Simulation summary

Compound  Space group  Case  Functional  Result
K2Na2OSe  P4mm  +1.6% biaxial strain in the (100) plane  DFT-r2SCAN  volume 22.9 Å³/atom
CdSiN2  I-42d  at 8 GPa  r2SCAN+D4  computed smallest direct gap 3.015 eV